At the DD-PBE0 on HSE06 geometries level, Ta on the Hf site (Ta_Hf) in polar orthorhombic HfO2 in Pca21 (charge -2, spin 1/2, about C1 symmetry, nucleus: O with 3 Hf at 2.05 to 2.49 Å and 1 Ta at 2.10 Å, 2.1 Å from the atom with the most spin) (remark: this charge is never the stable one; the electron may be partly the host's own) shows a Fermi contact hyperfine coupling a_iso of ¹⁷O of 0.16 MHz, an electron–nuclear dipolar coupling constant T for ¹⁷O (A∥ = A_iso + 2T) of -4.76 MHz, a nuclear quadrupole coupling constant of ¹⁷O of -1.33 MHz and a local spin population from Voronoi analysis of 0.052 electrons.